DFT results

Compound  Method  Remark  Result
I-42d AgInTe2(110) on Pnma YF3(111)  r2SCAN+rVV10  -  ideal work of separation (W_sep) 0.48 J m⁻²; smallest cross-interface atomic separation 2.22 Å; interface dipole 0.57 eV
cubic ScSb(100)/rhombohedral Sb2TeSe2(0001) stack  r2SCAN+rVV10  this method failed a lab check: work of separation  ideal work of separation (W_sep) 0.36 J m⁻²